DFT results

When the reaction GaCH3(g) + H* → GaH(CH3)* (insertion in a surface bond) at a surface Ge atom on hydrogen-terminated Ge(110) surface (A = 1.36 nm² per surface cell) is calculated with transition-state theory on HSE06-D3(BJ)//r2SCAN+rVV10 (remark: not checked against measurements), the decadic logarithm of the rate per available site in 1/s, from the gas phase over the barrier, at 1 Torr and 300 °C is 1.0, the decadic logarithm of the rate per available site in 1/s, from the gas phase over the barrier, at 1 Torr and 400 °C is 1.2, the decadic logarithm of the rate per available site in 1/s, from the gas phase over the barrier, at 1 Torr and 500 °C is 1.4, the log10 of the rate coefficient in s⁻¹ for crossing the barrier out of the adsorbed state at 300 °C is 7.1, the log10 of the rate coefficient in s⁻¹ for crossing the barrier out of the adsorbed state at 400 °C is 7.9 and the log10 of the rate coefficient in s⁻¹ for crossing the barrier out of the adsorbed state at 500 °C is 8.5.

When an ordered monolayer of the carboxylic acid C7HF5O2 (R-COOH → RCOO* + ½ H2, R = pentafluorophenyl) on bare Ni(111) (3.21 molecules per nm², 2 per cell) is calculated with rev-vdW-DF2 (remark: this kind of calculation missed its lab check; such changes were mostly too negative), the coating-induced work function change is 0.08 eV.

When an Au atom occupying a Mg lattice site in ordered Mg0.25Zn0.75Se (P-43m) (atomically ordered alloy) is calculated with HSE, the maximum stable charge state is 1 e and the minimum stable charge state is -1 e.

We ran optB88-vdW on rev-vdW-DF2 geometries on an ordered monolayer of the phosphonic acid C12H27O3P (R-PO(OH)2 → RPO3H* + ½ H2, R = dodecyl) on bare Ru(10-10) surface (Γ = 3.49 molecules nm⁻², 2/cell) (remark: not checked against measurements; noisy by about 0.05 eV) and found that its work function of the bare surface is 5.04 eV.

When a single W atom adsorbed at a close-packed step of Nb(110) is calculated with transition-state theory on r2SCAN+rVV10 with PBEsol's prefactor (remark: this method missed its lab check on barriers; the adatom is metastable, as it's lower once it enters or rearranges the surface; the program warned about an electronic state; the slab's magnetism may be an artefact), the intralayer hop rate per path on the terrace, 25 °C is 7300 s⁻¹, the intralayer hop rate per path on the terrace, 100 °C is 340000 s⁻¹, the intralayer hop rate per path on the terrace, 250 °C is 2.7e+07 s⁻¹ and the intralayer hop rate per path on the terrace, 400 °C is 3e+08 s⁻¹.

We ran r2SCAN on r2SCAN+rVV10 geometries on an Al atom (bonded to 3 C, and to O of the surface) of intact adsorbed Al(tBu)3 on SiO2(101) (α-cristobalite, single SiOH: 4.9 nm⁻²) (θ = 0.61 nm⁻²) and found that its ground-state Bader charge of Al is 2.27 e, its q_Bader(Al) with the core hole (hole charge included) is 2.22 e and its number of electrons gained by the adsorbate on core-hole formation from Bader analysis, which overestimates the charge transfer is 0.11.

We ran r²SCAN on an O atom (bonded to 1 In and 2 Ga at 1.81 to 2.16 Å) in amorphous indium gallium zinc oxide with an atomic ratio of In:Ga:Zn = 2:1:3 (quenched sample no. 4, free of defects) (remark: such values missed their lab check; a learned potential made the glass) and found that its ¹⁷O C_Q is 4.52 MHz and its electric field gradient asymmetry parameter is 0.33.

We ran r²SCAN on a Ga atom (bonded to 5 O; 3.71 Å from the defect) at an O vacancy (charge +2; the missing O was bonded to 3 Ga; nearest metals Ga at 1.5 Å, Ga at 2.0 Å, Ga at 2.8 Å, Ga at 3.0 Å and Ga at 3.4 Å) in gallium zinc oxide (amorphous, 5 Ga per 1 Zn) (remark: not checked against measurements; a learned potential made the glass; without the cell's charged background, about 0.2 eV higher per unit of positive charge; with the core hole its sign may differ) and found that its Ga 1s binding energy shift in the initial-state approximation, relative to the Ga mean in the pristine film is -0.32 eV and its Ga 1s binding energy shift without final-state effects, relative to the same atom in the absence of the defect is 0.00 eV.

We ran harmonic transition-state theory on rev-vdW-DF2 on Al(Me-amd)(CH3) dissociation on Cu(111) (Al(Me-amd)(CH3)* → Al(Me-amd)* + CH3*) (Me-amd: N,N'-dimethylacetamidinate) (remark: this method missed its lab check on barriers) and found that its log10 of the rate constant of the forward reaction in s⁻¹ at 200 °C is 3.5, its log10 of the rate constant of the forward reaction in s⁻¹ at 300 °C is 5.2, its log10 of the rate constant of the forward reaction in s⁻¹ at 400 °C is 6.3 and its log10 of the reverse rate constant in s⁻¹ at 300 °C, per site at unit coverages is 10.8.

When a GaSe-supported ZrSSe layer (S-Zr-Se bottom to top) in AbbA AcB registry (stacking notation starts at the bottom, capitals mark anions, common in-plane lattice imposed on the layers) is calculated with HSE06-D3(BJ) on r2SCAN+rVV10 geometries (remark: not checked against measurements; sensitive to the layer spacing, which this method didn't relax), the E_rel (reference stacking: AbbA BaC) is 96.42 meV per unit cell.

When an O atom (neighbours Ga at 1.80 Å (which has 4 O), Zn at 1.90 Å (4 O), Zn at 1.97 Å (5 O)) in gallium zinc oxide (amorphous, 2 Ga per 1 Zn) (quenched structure 7, no defects, broadening of 1 eV, energy axis shifted so the ZnO peak matches experiment) is calculated with r2SCAN with half a core hole (remark: not checked against measurements; a learned potential made the glass), the O K-edge XAS peak cross-section (1st of 2 peaks) is 0.66 Mb and the cross section at the 2nd of 2 maxima in the O K-edge NEXAFS is 1.04 Mb.

When Cl at a vacancy trap on the Nb sublattice of niobium carbide (NbC) (Fm-3m) (Cl at Nb vacancy, 5 Nb and 9 C neighbours, host C displaced off lattice sites, vacancy formation included, Cl from HCl releasing H2, elemental Nb reference) is calculated with RPBE on rescaled r2SCAN geometries (remark: not checked against measurements; the defect's cell may have distorted, which slightly raises its energy), the dissolution energy neglecting zero-point vibrations is 7.21 eV and the zero-point-corrected dissolution energy (zero-point term from r²SCAN) is 7.22 eV.

We ran PBEsol ΔSCF on r2SCAN+rVV10 geometries on an I atom (bonded to Ti, and to 2 Ni of the surface) of intact adsorbed TiI4 on clean (010) face of orthorhombic NiSi (Pnma, shortest axis b) (θ = 0.89 nm⁻²) (remark: its lab check passed, but had no case like this; the thin slab distorts; the surface is metastable, as it has a lower form; partly dissociated, with a bond stretched by over 18%; at best metastable, as a reacted form is lower) and found that its binding energy of the I 3d5/2 photoemission line (zero at the Fermi level, calibrated using one measured line) is 619.59 eV.

When the transition state of the gas-phase ligand exchange W((CH3)3CN)2(N(CH3)2)2 + SiH2Cl2 → W((CH3)3CN)2(N(CH3)2)Cl + SiH2ClN(CH3)2 (singlet path) is calculated with ωB97X-D3(BJ), the imaginary frequency magnitude is 119 1/cm, the internuclear distance R(W–Cl) of the additional bond between the two reactant fragments is 3.15 angstrom, the Mayer bond order (MBO) of the additional W–Cl bond linking the reactants is 0.19 and the net Hirshfeld charge on the first reactant moiety is 0.11 e.

When Ta solute in ruthenium silicide (RuSi) (Pm-3m) (Δμ_i ≤ 0 and vacancy E_f ≥ 0 as the only bounds on the rich limits, no limits from other compounds) is calculated with PBEsol on r2SCAN geometries (remark: the same calculation in r2SCAN missed its lab check; this route is in doubt), the Ru-rich equilibrium activation enthalpy of diffusion via V_Ru, with its most stable site as the zero of energy is 6.02 eV and the equilibrium E_a for Ru-vacancy-assisted diffusion from the ground-state site, Si-rich is 4.00 eV.

When interstitial Re in intermetallic Al6Re (Cmcm) is calculated with PBEsol + transition-state theory with r2SCAN vibrations (remark: the same calculation in r2SCAN missed its lab check on diffusion in compounds; a lower path may exist), the log10 D_d ∥ b (defect diffusivity in cm²/s, T = 300 °C) is -14.9.